Calculated properties

At the HSE06+SOC level, n-type conduction in ordered BaZr0.5Ti0.5O3 [Fm-3m, #225] shows an absolute Seebeck coefficient S(T = 300 K) at doping level N = 1e+18 cm⁻³ of -594 μV/K, an absolute Seebeck coefficient S(T = 300 K) at doping level N = 1e+19 cm⁻³ of -397 μV/K, an absolute Seebeck coefficient S(T = 300 K) at doping level N = 1e+20 cm⁻³ of -212 μV/K and an absolute Seebeck coefficient S(T = 300 K) at doping level N = 1e+21 cm⁻³ of -77 μV/K. According to r2SCAN+SOC, holes in BaSr5Te6 [C2/m] has an absolute Seebeck coefficient S(T = 300 K) at doping level N = 1e+18 cm⁻³ of 468 μV/K, an absolute Seebeck coefficient S(T = 300 K) at doping level N = 1e+19 cm⁻³ of 274 μV/K, an absolute Seebeck coefficient S(T = 300 K) at doping level N = 1e+20 cm⁻³ of 108 μV/K and an absolute Seebeck coefficient S(T = 300 K) at doping level N = 1e+21 cm⁻³ of 30 μV/K. At the r2SCAN+SOC level, n-type conduction in monoclinic Cu2SnS3 (remark: The undoped crystal's own electrons and holes change the coefficient by 10 μV/K or more up to 10¹⁸ per cm³ at 300 K, up to 10¹⁹ at 600 K and up to 10²⁰ at 900 K, and the second set's often at heavier doping and lower temperature too. Those values hang on the gap, and on giving electrons and holes the same relaxation time. r2SCAN usually makes a gap too narrow. HSE06 gives these bands a gap of 0.57 eV) shows an absolute Seebeck coefficient S(T = 300 K) at doping level N = 1e+18 cm⁻³ of -37 μV/K, an absolute Seebeck coefficient S(T = 300 K) at doping level N = 1e+19 cm⁻³ of -71 μV/K and an absolute Seebeck coefficient S(T = 300 K) at doping level N = 1e+20 cm⁻³ of -45 μV/K. According to HSE06+SOC, holes in ordered Cd0.25Zn0.75O [P3m1, #156] has an absolute Seebeck coefficient S(T = 300 K) at doping level N = 1e+18 cm⁻³ of 667 μV/K, an absolute Seebeck coefficient S(T = 300 K) at doping level N = 1e+19 cm⁻³ of 469 μV/K, an absolute Seebeck coefficient S(T = 300 K) at doping level N = 1e+20 cm⁻³ of 271 μV/K and an absolute Seebeck coefficient S(T = 300 K) at doping level N = 1e+21 cm⁻³ of 82 μV/K. According to r2SCAN+SOC, electrons in ZnSnSb2 [I-42d] (remark: The undoped crystal's own electrons and holes change the coefficient by 10 μV/K or more up to 10¹⁹ per cm³ at 600 K and up to 10¹⁹ at 900 K, and the second set's often at heavier doping and lower temperature too. Those values hang on the gap, and on giving electrons and holes the same relaxation time. r2SCAN usually makes a gap too narrow) has an absolute Seebeck coefficient S(T = 300 K) at doping level N = 1e+18 cm⁻³ of -163 μV/K, an absolute Seebeck coefficient S(T = 300 K) at doping level N = 1e+19 cm⁻³ of -160 μV/K and an absolute Seebeck coefficient S(T = 300 K) at doping level N = 1e+20 cm⁻³ of -83 μV/K. According to r2SCAN+SOC, holes in NdAlO3 [R-3c] has an absolute Seebeck coefficient S(T = 300 K) at doping level N = 1e+18 cm⁻³ of 717 μV/K, an absolute Seebeck coefficient S(T = 300 K) at doping level N = 1e+19 cm⁻³ of 519 μV/K, an absolute Seebeck coefficient S(T = 300 K) at doping level N = 1e+20 cm⁻³ of 323 μV/K and an absolute Seebeck coefficient S(T = 300 K) at doping level N = 1e+21 cm⁻³ of 147 μV/K. At the r2SCAN+SOC level, n-type conduction in orthorhombic WTe2 (remark: The undoped crystal's own electrons and holes change the coefficient by 10 μV/K or more up to 10²⁰ per cm³ at 300 K, up to 10²⁰ at 600 K and up to 10²¹ at 900 K, and the second set's often at heavier doping and lower temperature too. Those values hang on the overlap, and on giving electrons and holes the same relaxation time. r2SCAN can close a real gap. HSE06 gives these bands no gap) shows an absolute Seebeck coefficient S(T = 300 K) at doping level N = 1e+18 cm⁻³ of -19 μV/K, an absolute Seebeck coefficient S(T = 300 K) at doping level N = 1e+19 cm⁻³ of -22 μV/K, an absolute Seebeck coefficient S(T = 300 K) at doping level N = 1e+20 cm⁻³ of -49 μV/K and an absolute Seebeck coefficient S(T = 300 K) at doping level N = 1e+21 cm⁻³ of -26 μV/K. According to r2SCAN+SOC, n-type conduction in antiperovskite Y3InC (remark: The undoped crystal's own electrons and holes change the coefficient by 10 μV/K or more up to 10²⁰ per cm³ at 300 K, up to 10²⁰ at 600 K and up to 10²¹ at 900 K, and the second set's often at heavier doping and lower temperature too. Those values hang on the overlap, and on giving electrons and holes the same relaxation time. r2SCAN can close a real gap. HSE06 gives these bands no gap) has an absolute Seebeck coefficient S(T = 300 K) at doping level N = 1e+18 cm⁻³ of -41 μV/K, an absolute Seebeck coefficient S(T = 300 K) at doping level N = 1e+19 cm⁻³ of -44 μV/K, an absolute Seebeck coefficient S(T = 300 K) at doping level N = 1e+20 cm⁻³ of -56 μV/K and an absolute Seebeck coefficient S(T = 300 K) at doping level N = 1e+21 cm⁻³ of -36 μV/K. At the HSE06+SOC level, n-type conduction in RhSeF [P3m1, #156] shows an absolute Seebeck coefficient S(T = 300 K) at doping level N = 1e+18 cm⁻³ of -476 μV/K, an absolute Seebeck coefficient S(T = 300 K) at doping level N = 1e+19 cm⁻³ of -283 μV/K, an absolute Seebeck coefficient S(T = 300 K) at doping level N = 1e+20 cm⁻³ of -124 μV/K and an absolute Seebeck coefficient S(T = 300 K) at doping level N = 1e+21 cm⁻³ of -47 μV/K. According to r2SCAN+SOC, holes in antiperovskite K3AuO (remark: The undoped crystal's own electrons and holes change the coefficient by 10 μV/K or more up to 10¹⁹ per cm³ at 600 K and up to 10²⁰ at 900 K, and the second set's often at heavier doping and lower temperature too. Those values, of which some even have their sign reversed, hang on the gap, and on giving electrons and holes the same relaxation time. r2SCAN usually makes a gap too narrow. HSE06 gives these bands a gap of 1.39 eV) has an absolute Seebeck coefficient S(T = 300 K) at doping level N = 1e+18 cm⁻³ of 795 μV/K, an absolute Seebeck coefficient S(T = 300 K) at doping level N = 1e+19 cm⁻³ of 597 μV/K, an absolute Seebeck coefficient S(T = 300 K) at doping level N = 1e+20 cm⁻³ of 400 μV/K and an absolute Seebeck coefficient S(T = 300 K) at doping level N = 1e+21 cm⁻³ of 210 μV/K. At the HSE06+SOC level, holes in ordered Mg0.5Zn0.5Te [R3m, #160] shows an absolute Seebeck coefficient S(T = 300 K) at doping level N = 1e+18 cm⁻³ of 457 μV/K, an absolute Seebeck coefficient S(T = 300 K) at doping level N = 1e+19 cm⁻³ of 271 μV/K, an absolute Seebeck coefficient S(T = 300 K) at doping level N = 1e+20 cm⁻³ of 125 μV/K and an absolute Seebeck coefficient S(T = 300 K) at doping level N = 1e+21 cm⁻³ of 33 μV/K. At the HSE06+SOC level, holes in BaAg2SiSe2S2 [C2, #5] shows an absolute Seebeck coefficient S(T = 300 K) at doping level N = 1e+18 cm⁻³ of 379 μV/K, an absolute Seebeck coefficient S(T = 300 K) at doping level N = 1e+19 cm⁻³ of 191 μV/K and an absolute Seebeck coefficient S(T = 300 K) at doping level N = 1e+20 cm⁻³ of 58 μV/K. At the r2SCAN+SOC level, n-type conduction in LuOI [P4/nmm, #129] shows an absolute Seebeck coefficient S(T = 300 K) at doping level N = 1e+18 cm⁻³ of -658 μV/K, an absolute Seebeck coefficient S(T = 300 K) at doping level N = 1e+19 cm⁻³ of -460 μV/K, an absolute Seebeck coefficient S(T = 300 K) at doping level N = 1e+20 cm⁻³ of -263 μV/K and an absolute Seebeck coefficient S(T = 300 K) at doping level N = 1e+21 cm⁻³ of -81 μV/K. At the r2SCAN+SOC level, n-type conduction in AgGaTe2 (silver gallium telluride) [P-4m2, #115] (remark: The undoped crystal's own electrons and holes change the coefficient by 10 μV/K or more up to 10¹⁸ per cm³ at 300 K, up to 10¹⁹ at 600 K and up to 10¹⁹ at 900 K, and the second set's often at heavier doping and lower temperature too. Those values hang on the gap, and on giving electrons and holes the same relaxation time. r2SCAN usually makes a gap too narrow. HSE06 gives these bands a gap of 0.31 eV) shows an absolute Seebeck coefficient S(T = 300 K) at doping level N = 1e+18 cm⁻³ of -137 μV/K, an absolute Seebeck coefficient S(T = 300 K) at doping level N = 1e+19 cm⁻³ of -133 μV/K and an absolute Seebeck coefficient S(T = 300 K) at doping level N = 1e+20 cm⁻³ of -54 μV/K. According to r2SCAN+SOC, n-type conduction in Ba2Zr7O16 (barium zirconium oxide) [R-3, #148] has an absolute Seebeck coefficient S(T = 300 K) at doping level N = 1e+18 cm⁻³ of -671 μV/K, an absolute Seebeck coefficient S(T = 300 K) at doping level N = 1e+19 cm⁻³ of -473 μV/K, an absolute Seebeck coefficient S(T = 300 K) at doping level N = 1e+20 cm⁻³ of -274 μV/K and an absolute Seebeck coefficient S(T = 300 K) at doping level N = 1e+21 cm⁻³ of -80 μV/K. According to r2SCAN+SOC, n-type conduction in RbSr(CO3)F [P-6m2, #187] has an absolute Seebeck coefficient S(T = 300 K) at doping level N = 1e+18 cm⁻³ of -422 μV/K, an absolute Seebeck coefficient S(T = 300 K) at doping level N = 1e+19 cm⁻³ of -230 μV/K and an absolute Seebeck coefficient S(T = 300 K) at doping level N = 1e+20 cm⁻³ of -78 μV/K. According to r2SCAN+SOC, holes in BeSiAsP [Cc, #9] has an absolute Seebeck coefficient S(T = 300 K) at doping level N = 1e+18 cm⁻³ of 473 μV/K, an absolute Seebeck coefficient S(T = 300 K) at doping level N = 1e+19 cm⁻³ of 286 μV/K, an absolute Seebeck coefficient S(T = 300 K) at doping level N = 1e+20 cm⁻³ of 136 μV/K and an absolute Seebeck coefficient S(T = 300 K) at doping level N = 1e+21 cm⁻³ of 45 μV/K. According to HSE06+SOC, holes in AgZnGaS3 (silver zinc gallium sulfide) [Cm, #8] has an absolute Seebeck coefficient S(T = 300 K) at doping level N = 1e+18 cm⁻³ of 597 μV/K, an absolute Seebeck coefficient S(T = 300 K) at doping level N = 1e+19 cm⁻³ of 399 μV/K, an absolute Seebeck coefficient S(T = 300 K) at doping level N = 1e+20 cm⁻³ of 206 μV/K and an absolute Seebeck coefficient S(T = 300 K) at doping level N = 1e+21 cm⁻³ of 46 μV/K. According to r2SCAN+SOC, holes in C10H10LiNO3 [C2, #5] (remark: The holes are so heavy that they may hop rather than move in bands, which the calculation assumes) has an absolute Seebeck coefficient S(T = 300 K) at doping level N = 1e+18 cm⁻³ of 658 μV/K, an absolute Seebeck coefficient S(T = 300 K) at doping level N = 1e+19 cm⁻³ of 460 μV/K, an absolute Seebeck coefficient S(T = 300 K) at doping level N = 1e+20 cm⁻³ of 264 μV/K and an absolute Seebeck coefficient S(T = 300 K) at doping level N = 1e+21 cm⁻³ of 82 μV/K. According to r2SCAN+SOC, holes in Y3AgO6 [P-1] (remark: The undoped crystal's own electrons and holes change the coefficient by 10 μV/K or more up to 10¹⁸ per cm³ at 900 K, and the second set's often at heavier doping and lower temperature too. Those values hang on the gap, and on giving electrons and holes the same relaxation time. r2SCAN usually makes a gap too narrow. HSE06 gives these bands a gap of 2.47 eV) has an absolute Seebeck coefficient S(T = 300 K) at doping level N = 1e+18 cm⁻³ of 716 μV/K, an absolute Seebeck coefficient S(T = 300 K) at doping level N = 1e+19 cm⁻³ of 517 μV/K, an absolute Seebeck coefficient S(T = 300 K) at doping level N = 1e+20 cm⁻³ of 318 μV/K and an absolute Seebeck coefficient S(T = 300 K) at doping level N = 1e+21 cm⁻³ of 122 μV/K. According to r2SCAN+SOC, holes in SrAg2SiSe2S2 [C2, #5] (remark: The undoped crystal's own electrons and holes change the coefficient by 10 μV/K or more up to 10¹⁸ per cm³ at 900 K, and the second set's often at heavier doping and lower temperature too. Those values hang on the gap, and on giving electrons and holes the same relaxation time. r2SCAN usually makes a gap too narrow. HSE06 gives these bands a gap of 1.35 eV) has an absolute Seebeck coefficient S(T = 300 K) at doping level N = 1e+18 cm⁻³ of 382 μV/K, an absolute Seebeck coefficient S(T = 300 K) at doping level N = 1e+19 cm⁻³ of 194 μV/K and an absolute Seebeck coefficient S(T = 300 K) at doping level N = 1e+20 cm⁻³ of 60 μV/K. At the HSE06+SOC level, n-type conduction in Mg6Bi2PN [Fm-3m, #225] shows an absolute Seebeck coefficient S(T = 300 K) at doping level N = 1e+18 cm⁻³ of -340 μV/K, an absolute Seebeck coefficient S(T = 300 K) at doping level N = 1e+19 cm⁻³ of -205 μV/K and an absolute Seebeck coefficient S(T = 300 K) at doping level N = 1e+20 cm⁻³ of -76 μV/K. According to HSE06+SOC, n-type conduction in Te2SO7 [Pmn21, #31] has an absolute Seebeck coefficient S(T = 300 K) at doping level N = 1e+18 cm⁻³ of -651 μV/K, an absolute Seebeck coefficient S(T = 300 K) at doping level N = 1e+19 cm⁻³ of -453 μV/K, an absolute Seebeck coefficient S(T = 300 K) at doping level N = 1e+20 cm⁻³ of -262 μV/K and an absolute Seebeck coefficient S(T = 300 K) at doping level N = 1e+21 cm⁻³ of -99 μV/K. According to HSE06+SOC, electrons in MgGa2Te4 [I-4] has an absolute Seebeck coefficient S(T = 300 K) at doping level N = 1e+18 cm⁻³ of -419 μV/K, an absolute Seebeck coefficient S(T = 300 K) at doping level N = 1e+19 cm⁻³ of -240 μV/K, an absolute Seebeck coefficient S(T = 300 K) at doping level N = 1e+20 cm⁻³ of -115 μV/K and an absolute Seebeck coefficient S(T = 300 K) at doping level N = 1e+21 cm⁻³ of -52 μV/K.